First-principles data

With r²SCAN ΔSCF on r²SCAN+rVV10 geometries, we obtain for a C atom (in C6H14AlO2; bonded to 3 H and C; one of 4 alike) of the adsorbed product of the step O-H* + Al(OiPr)3 → O-Al(OiPr)2* + iPrOH on hydroxylated α-Al$_{2}$O$_{3}$(0001) surface with 15.3 bridging OH groups per nm² (coverage 0.73 × 10¹⁴ cm⁻²) (remark: not checked against measurements; the product may have lower forms) a core-level C 1s binding-energy shift (relative to C bonded to 3 H and C in gaseous Al(OiPr)3) of -1.47 eV, an initial-state part of the C 1s shift (relative to C bonded to 3 H and C in gaseous Al(OiPr)3) of -0.63 eV and a final-state (screening) part of the C 1s shift (relative to C bonded to 3 H and C in gaseous Al(OiPr)3) of -0.84 eV.
With PBEsol ΔSCF on r²SCAN+rVV10 geometries, we obtain for a C atom (in CH3; bonded to 3 H, and to 3 Mo of the surface) of the adsorbed product of the step InMe3 → InMe2* + Me* on Mo(110)-(2×1)-O (θ = 1/2, 3-fold hollow sites) (coverage 0.89 × 10¹⁴ cm⁻²) (remark: not checked against measurements; the product may have lower forms) a ΔBE(C 1s) vs. C bonded to 3 H and In in InMe3(g) (adsorbate-free surface work function added) of -0.37 eV.
Calculations on a C atom (bonded to 3 H and Al) of intact adsorbed AlMe2Cl on clean Co(0001) surface (coverage 1.19 × 10¹⁴ cm⁻²) with RPBE ΔSCF on r²SCAN+rVV10 geometries (remark: not checked against measurements; partly dissociated, with a bond stretched by over 18%; at best metastable, as a reacted form is lower; the hole is probably overscreened in this small cell) yield a ΔBE(C 1s) vs. C bonded to 3 H and Al in AlMe2Cl(g) (adsorbate-free surface work function added) of -1.49 eV.
Calculations on a C atom (in C2H5O; bonded to 3 H and C) of reacted EtOH (split into C2H5O (on Si) and H (on C)) on bare 4H-SiC(11-20) (coverage 0.93 per nm²) with HSE06 ΔSCF on r²SCAN+rVV10 geometries (remark: not checked against measurements; other products may be lower) yield a core-level C 1s binding-energy shift relative to C bonded to 3 H and C in gaseous EtOH of -0.90 eV.
Calculations on a C atom (in C3H9Si; bonded to 3 H and Si; one of 3 alike) of reacted SiMe3Cl (split into C3H9Si (on F) and Cl (on Al)) on F-covered AlN(0001) (3 F per 4 topmost Al) (coverage 1.00 × 10¹⁴ cm⁻²) with PBEsol ΔSCF on r²SCAN+rVV10 geometries (remark: not checked against measurements; the slab has an unscreened polarization field; other products may be lower) yield a shift of the carbon 1s binding energy from that of carbon bonded to 3 H and one Si in trimethylsilyl chloride vapour of -0.78 eV.
Calculations on a C atom (in C9H15Pt; bonded to H, 2 C and Pt, and to Pt of the surface) of the adsorbed product of the step Pt(MeCp)Me3 → C9H15Pt* + H* (Pt(MeCp)Me3 dissociates at a C-H bond of the ring's methyl) on Pt(111) surface with a 1/4 ML (2×2) oxygen overlayer in fcc hollow sites (coverage 0.94 × 10¹⁴ cm⁻²) with r²SCAN ΔSCF on r²SCAN+rVV10 geometries (remark: not checked against measurements; the program warned about the relaxation's electronic state; the product may have lower forms) yield a core-level C 1s binding-energy shift (relative to C bonded to H, 2 C and Pt in gaseous Pt(MeCp)Me3, C-C 1.43 Å, C-Pt 2.33 Å, after adding the adsorbate-free surface's work function) of 0.00 eV, an initial-state part of the C 1s shift (relative to C bonded to H, 2 C and Pt in gaseous Pt(MeCp)Me3, C-C 1.43 Å, C-Pt 2.33 Å, after adding the adsorbate-free surface's work function) of 2.15 eV and a final-state (screening) part of the C 1s shift (relative to C bonded to H, 2 C and Pt in gaseous Pt(MeCp)Me3, C-C 1.43 Å, C-Pt 2.33 Å, after adding the adsorbate-free surface's work function) of -2.15 eV.
With RPBE ΔSCF on r²SCAN+rVV10 geometries, we obtain for a C atom (bonded to 3 H and C) of intact adsorbed acetic acid on clean Cu(100) surface (coverage 0.99 × 10¹⁴ cm⁻²) (remark: not checked against measurements; the hole is probably overscreened in this small cell; a charge-transfer final state, so the main line may lie higher) a C 1s binding energy shift with respect to C bound to 3 H and another C in gaseous AcOH (adsorbate-free surface's work function added) of -0.85 eV.
Calculations on a C atom (in C12H28HfO4; bonded to H, O and 2 C; C-O 1.48 Å, C-C 1.51 Å) of reacted Hf(OiPr)4 (split into C9H21HfO3 (on O) and C3H7O (on Si)) on amorphous SiO$_{2}$ surface with OH at an areal density of 4.1 nm⁻² (coverage 0.34 × 10¹⁴ cm⁻²) with HSE06 ΔSCF on r²SCAN+rVV10 geometries (remark: not checked against measurements; one small patch, and a learned potential made the glass; the surface is metastable, as it has a lower form; other products may be lower) yield a core-level C 1s binding-energy shift (relative to C bonded to H, O and 2 C in gaseous Hf(OiPr)4) of 0.40 eV.
With PBEsol ΔSCF on r²SCAN+rVV10 geometries, we obtain for a C atom (in C6H18N3Ti; bonded to 3 H and N; C-N 1.47 Å; one of 5 alike) of the adsorbed product of the step Ti(NMe2)4 → Ti(NMe2)3* + NMe2* on bare Ta(110) (coverage 0.81 per nm²) (remark: not checked against measurements; the product may have lower forms) a core-level C 1s binding-energy shift (relative to C bonded to 3 H and N in gaseous Ti(NMe2)4, a mean over 8 such atoms, after adding the adsorbate-free surface's work function) of -0.38 eV.
With PBEsol ΔSCF on r²SCAN geometries, we obtain for a nearest-neighbor Ga$_{\mathrm{Ge}}$–C$_{\mathrm{Ge}}$ pair in diamond-cubic germanium (Fd-3m, No. 227) (at the measured lattice, charge -1, atom: C with 3 Ge at 2.07 to 2.08 Å and 1 Ga at 2.09 Å, part of the defect) (remark: such values missed their lab check; one k-point can split like atoms by about 0.3 eV; less sure, as charge may have moved towards the hole) a ΔE$_{B}$(C 1s) relative to C_Ge (q = 0) of -0.50 eV.
With r²SCAN ΔSCF on r²SCAN+rVV10 geometries, we obtain for a C atom (in C11H10Co2O5; bonded to O and Co; one of 4 alike) of the adsorbed product of the step CCTBA → CO* + C11H10Co2O5* (CCTBA dissociates at its Co-C bond) on bare monoclinic-phase HfO$_{2}$ (-111) substrate (coverage 0.76 × 10¹⁴ cm⁻²) (remark: not checked against measurements; the product may have lower forms; less sure, as electrons probably drifted into a level that the hole pulls down) a core-level C 1s binding-energy shift (relative to C bonded to O and Co in gaseous CCTBA, a mean over 6 such atoms) of -0.63 eV and a final-state (screening) part of the C 1s shift (relative to C bonded to O and Co in gaseous CCTBA, a mean over 6 such atoms) of -1.01 eV.
With PBEsol ΔSCF on r²SCAN+rVV10 geometries, we obtain for a C atom (bonded to H, 2 C and Co, and to Ru of the surface; one of 4 alike) of intact adsorbed CoCp2 on clean Ru(0001) surface (coverage 0.99 × 10¹⁴ cm⁻²) (remark: not checked against measurements; may be in another magnetic state) a work-function-corrected C 1s binding energy shift vs. C with 4 bonded H neighbours in CH$_{4}$ vapour (Φ of the adsorbate-free surface added) of -0.84 eV.
Calculations on a C atom (bonded to 3 H and N; C-N 1.47 Å; one of 2 alike) of intact adsorbed Sn(NMe2)4 on clean GaAs(110) surface (coverage 0.74 × 10¹⁴ cm⁻²) with HSE06 ΔSCF on r²SCAN+rVV10 geometries (remark: not checked against measurements; partly dissociated, with a bond stretched by over 18%) yield a ΔBE(C 1s) relative to C bound to 3 H and N in TDMASn vapor of -0.90 eV.
With RPBE ΔSCF on r²SCAN+rVV10 geometries, we obtain for a C atom (in C10H9Co2O4; bonded to O and Co; one of 2 alike) of reacted dicobalt hexacarbonyl tert-butylacetylene (split into C10H9Co2O4 (on Ir), 2 × CO (on Ir) and H (on Ir)) on clean Ir(111) surface (coverage 0.63 × 10¹⁴ cm⁻²) (remark: not checked against measurements; other products may be lower) a core-level C 1s binding-energy shift (relative to C bonded to O and Co in gaseous CCTBA, a mean over 6 such atoms, after adding the adsorbate-free surface's work function) of -1.95 eV.
With HSE06 ΔSCF on r²SCAN+rVV10 geometries, we obtain for a C atom (in C6H15InN; bonded to 2 H, N and C) of the adsorbed product of the step O-H* + InMe2(dmp) → O-InMe(dmp)* + CH4 (dmp = 3-dimethylaminopropyl) on hydroxylated wurtzite ZnO(0001) (5.6 bridging OH/nm²) (coverage 0.92 × 10¹⁴ cm⁻²) (remark: not checked against measurements; the slab has an unscreened polarization field; the product may have lower forms) a core-level C 1s binding-energy shift (relative to C bonded to 2 H, N and C in gaseous InMe2(dmp)) of -2.01 eV.
Calculations on a C atom (bonded to 3 H and In; C-In 2.20 Å) of intact adsorbed (3-dimethylaminopropyl)dimethylindium on amorphous InGaZnO$_{4}$ surface with OH at an areal density of 6.9 nm⁻² (coverage 0.86 × 10¹⁴ cm⁻²) with PBEsol ΔSCF on r²SCAN+rVV10 geometries (remark: not checked against measurements; one small patch, and a learned potential made the glass; the surface is metastable, as it has a lower form; partly dissociated, with a bond stretched by over 18%; a bond of the surface opens) yield a core-level C 1s binding-energy shift (relative to C bonded to 3 H and In in gaseous InMe2(dmp)) of -0.46 eV.
With RPBE ΔSCF on r²SCAN+rVV10 geometries, we obtain for a C atom (bonded to 3 H and Si; one of 2 alike) of intact adsorbed SiMe2Cl2 on bare TiN(100) (coverage 0.86 per nm²) (remark: not checked against measurements; partly dissociated, with a bond stretched by over 18%; at best metastable, as a reacted form is lower) a core-level C 1s binding-energy shift (relative to C bonded to 3 H and Si in gaseous SiMe2Cl2, after adding the adsorbate-free surface's work function) of -2.84 eV.
Calculations on a C atom (bonded to 3 H and C; one of 2 alike) of intact adsorbed acetylacetone (enol) on clean Si$_{0.5}$Ge$_{0.5}$(100)-p(2×2) with buckled dimers (coverage 0.82 × 10¹⁴ cm⁻²) with r²SCAN ΔSCF on r²SCAN+rVV10 geometries (remark: not checked against measurements; one random arrangement of the alloy) yield a core-level shift of C 1s with respect to the C bonded to 3 H and C in gaseous acetylacetone, averaged over 2 such atoms of -1.42 eV, an initial-state part of the C 1s shift (relative to C bonded to 3 H and C in gaseous Hacac, a mean over 2 such atoms) of 0.25 eV and a final-state (screening) part of the C 1s shift (relative to C bonded to 3 H and C in gaseous Hacac, a mean over 2 such atoms) of -1.67 eV.
With r²SCAN ΔSCF on r²SCAN+rVV10 geometries, we obtain for a C atom (bonded to 3 H and Al; one of 2 alike) of intact adsorbed AlMe2(OiPr) on bare MgO(100) (coverage 0.71 per nm²) (remark: not checked against measurements) a C 1s binding energy shift relative to C bonded to 3 H and Al in gas-phase AlMe2(OiPr) of -1.61 eV, an initial-state part of the C 1s shift (relative to C bonded to 3 H and Al in gaseous AlMe2(OiPr)) of -0.61 eV and a ΔE$_{FS}$(C 1s) relative to C bonded to 3 H and Al in gaseous AlMe2(OiPr) of -1.00 eV.
With r²SCAN ΔSCF on HSE06 geometries, we obtain for a C atom (bonded to 1 O at 1.46 Å and 3 Si at 1.82 to 1.93 Å; 2.6 Å from the defect's centre; 0.8 Å into the 4H-SiC from the interface) at N on C's site with added H (charge +2; 0.5 Å into the 4H-SiC from the interface) in a stack of SiO2 on 4H-SiC(11-20) (remark: atoms' shifts narrowly missed their lab check; one small model of the interface) a change in the same atom's C 1s binding energy on introducing the defect of 1.41 eV.
Calculations on a nearest-neighbor Sn$_{\mathrm{C}}$–Be$_{\mathrm{C}}$ pair in diamond (carbon) (charge 0, atom: C with 3 C at 1.52 to 1.56 Å, 1 Be at 1.66 Å and 1 Sn at 2.30 Å, 1.7 Å from the defect) with HSE06 ΔSCF on r²SCAN geometries (remark: such values missed their lab check; one k-point can split like atoms by about 0.3 eV) yield a binding-energy shift of the C 1s photoemission peak from its position in the defect-free material of -1.22 eV.
Calculations on C$_{\mathrm{B}}$ in h-boron nitride (P6$_{3}$/mmc, No. 194) (at the measured lattice, charge -1, atom: C with 3 N at 1.49 Å, part of the defect) with r²SCAN ΔSCF (remark: such values missed their lab check) yield a ΔE$_{B}$(C 1s) relative to C_N (q = -1) of 4.03 eV, a C 1s initial-state CLS vs. C_N (q = -1) of 4.28 eV and a final-state relaxation contribution to the C 1s BE shift (reference: C on the N sublattice at charge -1) of -0.25 eV.
Calculations on a C atom (bonded to 3 H and C; one of 2 alike) of intact adsorbed Ru(EtCp)2 on clean Rh(111) surface (coverage 1.01 × 10¹⁴ cm⁻²) with r²SCAN ΔSCF on r²SCAN+rVV10 geometries (remark: not checked against measurements; partly dissociated, with a bond stretched by over 18%) yield a core-level C 1s binding-energy shift (relative to C bonded to 3 H and C in gaseous Ru(EtCp)2, after adding the adsorbate-free surface's work function) of -0.25 eV, an initial-state part of the C 1s shift (relative to C bonded to 3 H and C in gaseous Ru(EtCp)2, after adding the adsorbate-free surface's work function) of 1.52 eV and a final-state (screening) part of the C 1s shift (relative to C bonded to 3 H and C in gaseous Ru(EtCp)2, after adding the adsorbate-free surface's work function) of -1.77 eV.
With PBEsol ΔSCF on r²SCAN+rVV10 geometries, we obtain for a C atom (bonded to 3 H and N; C-N 1.45 Å; one of 2 alike) of intact adsorbed Ta(NMe2)5 on bare CoSi2(111), ending in a Si-Co-Si trilayer (coverage 0.91 per nm²) (remark: not checked against measurements; at best metastable, as a reacted form is lower; the hole is probably overscreened in this small cell; a charge-transfer final state, so the main line may lie higher) a C 1s XPS chemical shift vs. C bonded to 3 H and N in gas-phase Ta[N(CH3)2]5 (adsorbate-free surface work function added) of 1.33 eV.
Calculations on a C atom (bonded to H, 2 C and Zr; one of 5 alike) of intact adsorbed ZrCp(NMe2)3 on bare Al(111) (coverage 0.91 per nm²) with RPBE ΔSCF on r²SCAN+rVV10 geometries (remark: not checked against measurements; partly dissociated, with a bond stretched by over 18%) yield a core-level C 1s binding-energy shift (relative to C bonded to H, 2 C and Zr in gaseous ZrCp(NMe2)3, after adding the adsorbate-free surface's work function) of -0.75 eV.
Calculations on a C atom (bonded to 2 O, and to N of the surface) of intact adsorbed CO2 on clean β-Si$_{3}$N$_{4}$(0001) slab (coverage 0.67 × 10¹⁴ cm⁻²) with HSE06 ΔSCF on r²SCAN+rVV10 geometries (remark: not checked against measurements; the surface is metastable, as it has a lower form; less sure, as electrons probably drifted into a level that the hole pulls down) yield a shift in C 1s core ionisation energy relative to carbon attached to 2 O in CO$_{2}$ gas of -1.96 eV.
With HSE06 ΔSCF on r²SCAN+rVV10 geometries, we obtain for a C atom (bonded to 2 H and 2 C; one of 2 alike) of intact adsorbed BuNH2 on (001)-oriented anatase TiO$_{2}$ after surface hydroxylation (4.7 × 10¹⁴ terminal OH groups/cm²) (coverage 0.78 × 10¹⁴ cm⁻²) (remark: not checked against measurements; the real surface's full reconstruction is left out; at best metastable, as a reacted form is lower) a core-level C 1s binding-energy shift (relative to C bonded to 2 H and 2 C in gaseous BuNH2, a mean over 2 such atoms) of -0.01 eV.
Calculations on a C atom (in C6H14N; bonded to H, N and 2 C; C-N 1.50 Å, C-C 1.53 to 1.54 Å) of the adsorbed product of the step SiH3(NiPr2) → SiH3* + NiPr2* on W(110)-(2×1)-O (θ = 1/2, 3-fold hollow sites) (coverage 0.88 × 10¹⁴ cm⁻²) with PBEsol ΔSCF on r²SCAN+rVV10 geometries (remark: not checked against measurements; the product may have lower forms) yield a core-level C 1s binding-energy shift (relative to C bonded to H, N and 2 C in gaseous SiH3(NiPr2), after adding the adsorbate-free surface's work function) of -1.07 eV.
With HSE06 ΔSCF on r²SCAN+rVV10 geometries, we obtain for a C atom (in C8H21N2Si; bonded to 3 C and N; C-C 1.52 to 1.53 Å, C-N 1.53 Å) of reacted SiH2(NHtBu)2 (split into C8H21N2Si (on Si) and H (on Si)) on bare Si(100) slab with p(2×2) dimer buckling (coverage 0.42 × 10¹⁴ cm⁻²) (remark: not checked against measurements; other products may be lower) a core-level C 1s binding-energy shift (relative to C bonded to N and 3 C in gaseous SiH2(NHtBu)2) of 0.19 eV.
With r²SCAN ΔSCF on r²SCAN+rVV10 geometries, we obtain for a C atom (in CH3AlCl; bonded to 3 H and Al) of the adsorbed product of the step O-H* + AlMe2Cl → O-AlMeCl* + CH4 on amorphous Ta$_{2}$O$_{5}$ surface with OH at an areal density of 4.7 nm⁻² (coverage 0.79 × 10¹⁴ cm⁻²) (remark: not checked against measurements; one small patch, and a learned potential made the glass; the surface is metastable, as it has a lower form; the product may have lower forms) a C 1s XPS chemical shift vs. gas-phase Al(CH3)2Cl (its C bonded to 3 H and Al) of -2.34 eV, an initial-state effect on the C 1s BE shift relative to the C atom bonded to 3 H and Al in AlMe2Cl vapor of -1.47 eV and a final-state (screening) contribution to the C 1s core-level shift relative to C bonded to 3 H and Al in gaseous AlMe2Cl of -0.87 eV.